unsupported 6-cation-layer slab model of the rutile (P42/mnm) TiO<sub>2</sub> (110) surface, dopants in the middle layers: 1 Si for Ti in a bare 2×1 cell of 38 Å² / r²SCAN+rVV10 (remark: not checked against measurements; the k-mesh can miss a band edge) / ionisation energy I measured to the upper of the slab's two vacuum levels: 7.61 eV / IE (lower-E<sub>vac</sub> face): 7.44 eV / electron affinity of the surface with the higher vacuum level: 5.44 eV / lower-vacuum-level-side electron affinity: 5.27 eV / theoretical band-gap energy (counting any surface states): 2.2 eV
ordered AlSb<sub>0.5</sub>As<sub>0.5</sub> [P-4m2], C interstitial, alloy with an ordered atomic arrangement / hybrid DFT (HSE06) (remark: a lower state may be missing; this method missed its lab check) / highest thermodynamically stable charge state: 1 e / lowest charge state that is stable: -1 e
product complex of the gas-phase protolysis Pt(CH2CHCH2)2 + CH3C(O)OH → Pt(CH2CHCH2)(CH3C(O)O) + CH3CHCH2, spin singlet / ωB97X-D3(BJ) / H-C bond distance (bond that forms during the reaction): 1.10 Å / Mayer bond index of the H-C bond that the reaction creates: 0.96
α-cristobalite SiO<sub>2</sub>(101) slab terminated by 4.9 single Si–OH groups per nm² of surface, etch step (*O)3SiF + Cl2(g) → (*O)2SiClF + *OCl (Cl2 breaking the Si-O back bond), 1.63 nm² slab model / HSE06-D3(BJ)//r²SCAN+rVV10 with a CCSD(T) cluster correction (remark: not checked against measurements) / adsorption energy ΔE<sub>ads</sub> of the unreacted species (more negative = more strongly bound): -0.35 eV / reaction energy ΔE<sub>r</sub> (product relative to isolated reactants): 2.00 eV
amorphous In-Ga-Zn oxide (In:Ga:Zn = 2:3:1), H atom (neighbours Zn at 1.74 Å (which has 4 O), Zn at 1.96 Å (5 O), In at 2.44 Å (5 O); nearest O at 2.65 and 2.75 Å) at interstitial H (charge -1; as H on metal; nearest metals Zn at 1.7 Å, Zn at 2.0 Å, In at 2.4 Å, In at 2.8 Å and Ga at 3.6 Å) / DFT (r2SCAN) (remark: such values missed their lab check, which had only other elements; a learned potential made the glass; usually not the lowest form at this charge; includes a lasting rearrangement of the glass) / ²H quadrupolar coupling constant (C_Q): 0.036 MHz / quadrupole asymmetry parameter η: 0.46
SnF4(001), reaction Sn(C2H5)2* + F* + C2H6(g) → Sn(C2H5)3* + HF(g) at a top Sn atom (originally bonded to 6 F), 1.65 nm² cell / rev-vdW-DF2//r²SCAN+rVV10 (remark: not checked against measurements; a state may be metastable) / reaction energy of the ligand uptake step: 1.36 eV
the reaction Al(N(CH3)2)2(Me-amd)* → Al(N(CH3)2)(Me-amd)* + N(CH3)2* on Al/Cu-terminated η2-CuAl(001) (axes b < c < a), Me-amd: N,N'-dimethylacetamidinate / harmonic transition-state theory on RPBE//rev-vdW-DF2 (remark: the barrier may be too low, as DFT didn't follow the whole path) / log10 of the forward rate constant in s⁻¹ at 200 °C: 4.9 / log10 of the forward rate constant in s⁻¹ at 300 °C: 6.4 / log10 of the forward rate constant in s⁻¹ at 400 °C: 7.5 / log10(k<sub>rev</sub>/s⁻¹) at 300 °C, per site at unit coverages: 4.8 / log10 of the reactive sticking probability at 300 °C: -9.6
amorphous gallium zinc oxide with an atomic Ga:Zn ratio of 2:1, O atom (bonded to 2 Ga and 1 Zn; 3.97 Å from the defect) at interstitial H (charge +1; as a hydroxyl; nearest metals Ga at 2.3 Å, Ga at 2.4 Å, Ga at 2.6 Å, Ga at 3.3 Å and Ga at 3.3 Å) / DFT (r2SCAN) (remark: such values missed their lab check; a learned potential made the glass) / ¹⁷O quadrupolar coupling constant C_Q: 4.78 MHz / quadrupole asymmetry parameter η: 0.89